Simulation summary

When triclinic C₁₄H₁₁GdN₂O₁₁ (space group P-1, no. 2) is calculated with r²SCAN+rVV10, the C11 is 54.0 GPa, the C12 is 21.9 GPa, the C13 is 16.4 GPa, the C22 is 132 GPa, the C23 is 26.6 GPa and the C33 is 39.4 GPa.
When triclinic strontium nickel iridium oxide Sr₂NiIrO₆ (space group P1, no. 1) is calculated with r²SCAN+U, the C11 is 247 GPa, the C12 is 95.2 GPa, the C13 is 100 GPa, the C22 is 250 GPa, the C23 is 111 GPa and the C33 is 250 GPa.
We ran r²SCAN on Tutton's salt K₂Zn(SO₄)₂·6H₂O and found that its C11 is 40.8 GPa, its C12 is 21.9 GPa, its C13 is 21.7 GPa, its C22 is 46.9 GPa, its C23 is 16.9 GPa and its C33 is 46.3 GPa.
When orthorhombic Mg₃Ag₅ intermetallic (space group Cmmm, no. 65) is calculated with r²SCAN, the C44 is 22.0 GPa, the C55 is 52.4 GPa and the C66 is 58.0 GPa.
We ran r²SCAN on cubic cobalt platinum selenide Co₂PtSe₄ (space group Fd-3m, no. 227) and found that its C11 is 147 GPa, its C12 is 105 GPa and its C44 is 39.8 GPa.
When tetragonal HfNb₂Al₄ intermetallic (space group I4/mmm, no. 139) is calculated with r²SCAN, the C11 is 246 GPa, the C12 is 102 GPa, the C13 is 80.0 GPa, the C33 is 240 GPa, the C44 is 91.6 GPa and the C66 is 133 GPa.
When monoclinic copper gold telluride CuAuTe₂ (space group C2/m, no. 12) is calculated with r²SCAN+rVV10 (remark: elastically unstable), the C46 is -12.7 GPa.
We ran r²SCAN on monoclinic Ca3 Hf1 O9 Si2 (space group P2₁/c, no. 14) and found that its C11 is 212 GPa, its C12 is 81.7 GPa, its C13 is 70.6 GPa, its C22 is 173 GPa, its C23 is 77.0 GPa and its C33 is 198 GPa.
When rhombohedral lanthanum aluminum selenide La₂Al₂Se (space group R-3m, no. 166) is calculated with r²SCAN+rVV10, the C11 is 142 GPa, the C12 is 36.7 GPa, the C13 is 41.9 GPa, the C33 is 90.5 GPa, the C44 is 53.9 GPa and the C14 is -16.8 GPa.
We ran r²SCAN on Sc8GeTe4Se3 (space group R-3m) and found that its C11 is 132 GPa, its C12 is 40.3 GPa, its C13 is 51.7 GPa, its C33 is 125 GPa, its C44 is 58.4 GPa and its C14 is -18.7 GPa.
We ran r²SCAN+rVV10 on monoclinic copper gallium zirconium telluride CuGaZrTe₃ (space group P2₁/m, no. 11) and found that its C11 is 48.6 GPa, its C12 is 19.9 GPa, its C13 is 34.0 GPa, its C22 is 77.1 GPa, its C23 is 17.7 GPa and its C33 is 56.2 GPa.
When rhombohedral Sc₄MgRhGa₂ intermetallic (space group R-3m, no. 166) is calculated with r²SCAN, the C11 is 148 GPa, the C12 is 68.2 GPa, the C13 is 37.5 GPa, the C33 is 183 GPa, the C44 is 34.2 GPa and the C14 is -10.3 GPa.